Q: What does PET-MAD-S 1.6 (machine-learned potential) give for PdCu4Au2 (P-4m2)?
A: The average volume per atom is 15 Å^3/atom.

Task: estimate the DFT (PBEsol) result for W2IrPt (P2/m, no. 10) (SL with (m, n) = (2, 2)).
Answer: enthalpy of formation -0.3 eV atom⁻¹